{"formula": "clean Si(100)-p(2×2) buckled-dimer surface after addition of 6.8 F atoms per nm²", "case": "recoil ejection of F from the surface, kick along the outward normal to the F atom, which has 1 F-Si bond to the surface and is outermost, 1.18 nm² cell at 0 K", "xc": "RPBE on r2SCAN geometries", "remark": "the same calculation in r2SCAN missed its lab check on differences between elements' cohesive energies", "energy cost of removing a neutral fluorine atom with all atomic positions fixed [eV]": 5.50}